Calculated properties

## TaSnSe4 in C2/m, sheet, 3 layers
rVV10 results
DOS near E_F (about ±0.2 eV): 0.421 states/eV per atom

## Ti6Ru5Ir(001) surface in Immm, 6.5 Å film
r²SCAN+SOC results
DOS near E_F (about ±0.2 eV): 0.720 states/eV per atom

## HfCoSi in Pnma, (001) surface, 3.5 Å film
PBEsol results
DOS near E_F (about ±0.2 eV): 0.821 states/eV per atom

## RhCo2Pt(100) surface in I-4m2, 7.4 Å film
optB88-vdW results
DOS near E_F (about ±0.2 eV): 1.510 states/eV per atom
spin polarisation of the electronic states near the Fermi level: -46.49 %
highest spin moment of any atom: 1.918 μ_B